Calculated properties

TM run on trigonal Rb₃ClI₂ (space group P3̄m1) finished: hole conductivity effective mass (directional harmonic mean) = 1.392 m_0
r²SCAN run on cubic Ba₂LaAsO₆ (space group Fm3̄m) (remark: doubtful) finished: hole conductivity effective mass (directional harmonic mean) = 1.740 m_0
r²SCAN run on trigonal MgZn₅S₄Se₂ (space group P3m1) finished: hole conductivity effective mass (directional harmonic mean) = 0.438 m_0
LDA run on rhombohedral lithium beryllium phosphide LiBeP (space group R3̄m) finished: hole conductivity effective mass (directional harmonic mean) = 0.327 m_0
PBEsol run on YTaO4 (space group P4/nbm) (remark: doubtful) finished: hole conductivity effective mass (directional harmonic mean) = 3.994 m_0
r²SCAN run on tetragonal calcium platinum hydride Ca₂PtH₄ (space group I4/mmm) finished: hole conductivity effective mass (directional harmonic mean) = 0.332 m_0
mTASK run on LiNb3O8 (space group C2/c) (remark: doubtful) finished: hole conductivity effective mass (directional harmonic mean) = 2.112 m_0
r2SCAN+D3(BJ)-ATM run on monoclinic hafnium titanium oxide Hf₂TiO₆ (space group C2/m) finished: hole conductivity effective mass (directional harmonic mean) = 3.162 m_0